DFT results

* ordered GaSe0.5S0.5 (P-3m1): PBE+D3(BJ) Hill shear modulus 20.15 GPa, Young's modulus (Voigt–Reuss–Hill average) 50.12 GPa, elastic tensor component C11 100.7 GPa, elastic tensor component C12 25.76 GPa, elastic tensor component C13 9.93 GPa
* Sn3Ni2Fe (Cmmm): MACE-MPA-0 (machine-learned potential) Hill shear modulus 59.30 GPa, Young's modulus (Voigt–Reuss–Hill average) 150.8 GPa
* BaSrHf2O6 (P4/mmm), at 3 GPa: PET-OMat-S (machine-learned potential) Hill shear modulus 102.2 GPa, Young's modulus (Voigt–Reuss–Hill average) 256.1 GPa, elastic tensor component C11 347.0 GPa, elastic tensor component C12 87.63 GPa, elastic tensor component C13 84.78 GPa, elastic tensor component C33 347.5 GPa
* B1 scandium mononitride: PET-MAD-S 1.6 (machine-learned potential) Hill shear modulus 171.1 GPa, Young's modulus (Voigt–Reuss–Hill average) 400.8 GPa, elastic tensor component C11 425.5 GPa, elastic tensor component C12 91.80 GPa, elastic tensor component C44 174.1 GPa, ν_VRH 0.171
* CdLaLiP2 (Pmmm): AM05 Hill shear modulus 41.31 GPa, Young's modulus (Voigt–Reuss–Hill average) 103.7 GPa, ν_VRH 0.255, longitudinal wave velocity of the polycrystalline aggregate 4.773 km/s, polycrystalline transverse sound velocity 2.738 km/s, elastic-constant Debye temperature TD 337.6 K
* CdPbRb2Br6 (P4/mmm): PET-MAD-S 1.6 (machine-learned potential) Hill shear modulus 9.68 GPa, Young's modulus (Voigt–Reuss–Hill average) 25.31 GPa, elastic tensor component C11 49.71 GPa, elastic tensor component C12 8.33 GPa, elastic tensor component C13 8.12 GPa, elastic tensor component C33 48.15 GPa
* Al4RhIr3 (Im-3m): PET-OMat-S (machine-learned potential) Hill shear modulus 100.3 GPa, Young's modulus (Voigt–Reuss–Hill average) 261.0 GPa, elastic tensor component C11 318.9 GPa, elastic tensor component C12 168.3 GPa, elastic tensor component C44 121.6 GPa, ν_VRH 0.301
* AlScCu2O4 (P-3m1): GGA-PBEsol Hill shear modulus 56.44 GPa, Young's modulus (Voigt–Reuss–Hill average) 151.5 GPa, elastic tensor component C11 231.2 GPa, elastic tensor component C12 79.62 GPa, elastic tensor component C13 108.2 GPa
* Au7Cu3 (C2): EAM (force field) Hill shear modulus 31.38 GPa, Young's modulus (Voigt–Reuss–Hill average) 89.52 GPa
* ZnHgSeTe (R3m): MACE-MPA-0+D3(BJ) (machine-learned potential) Hill shear modulus 14.01 GPa, Young's modulus (Voigt–Reuss–Hill average) 38.14 GPa, elastic tensor component C11 66.94 GPa, elastic tensor component C12 34.32 GPa, elastic tensor component C13 31.61 GPa, elastic tensor component C33 85.91 GPa
* γ′-Ni3Ti: SevenNet-l3i5 (machine-learned potential) Hill shear modulus 73.58 GPa, Young's modulus (Voigt–Reuss–Hill average) 198.9 GPa, elastic tensor component C11 294.6 GPa, elastic tensor component C12 188.4 GPa, elastic tensor component C44 91.53 GPa, ν_VRH 0.352
* Mg4GeSiO8 (F-43m), keeping the Mg4SnSiO8 lattice: GGA-PBEsol Hill shear modulus 92.61 GPa, Young's modulus (Voigt–Reuss–Hill average) 224.0 GPa, elastic tensor component C11 224.8 GPa, elastic tensor component C12 80.11 GPa, elastic tensor component C44 109.2 GPa
* MgCaNH (I41md): PBE+D3(BJ) Hill shear modulus 58.95 GPa, Young's modulus (Voigt–Reuss–Hill average) 139.2 GPa, elastic tensor component C11 184.1 GPa, elastic tensor component C12 39.37 GPa, elastic tensor component C13 32.44 GPa
* NiMnP2 (P-3m1): SevenNet-l3i5 (machine-learned potential) Hill shear modulus 42.65 GPa, Young's modulus (Voigt–Reuss–Hill average) 117.6 GPa, elastic tensor component C11 170.2 GPa, elastic tensor component C12 134.8 GPa, elastic tensor component C13 159.4 GPa, elastic tensor component C33 282.5 GPa
* trigonal Te (P3121): AM05 Hill shear modulus 22.89 GPa, Young's modulus (Voigt–Reuss–Hill average) 55.58 GPa, elastic tensor component C11 48.73 GPa, elastic tensor component C12 9.99 GPa, elastic tensor component C13 29.53 GPa, elastic tensor component C33 83.14 GPa [experiment: shear modulus = 15.7 GPa (A8), Young's modulus = 40 GPa (hexagonal), C11 = 32.7 GPa (trigonal, single crystal), C12 = 9 GPa (single crystal, 293 K, ultrasonic), C13 = 25 GPa (trigonal, single crystal), C33 = 72.2 GPa (trigonal, single crystal)]
* AlSc2InN4 (P3m1): PET-OMAD-S (machine-learned potential) Hill shear modulus 53.23 GPa, Young's modulus (Voigt–Reuss–Hill average) 142.7 GPa, elastic tensor component C11 228.8 GPa, elastic tensor component C12 116.6 GPa, elastic tensor component C13 115.0 GPa, elastic tensor component C33 192.4 GPa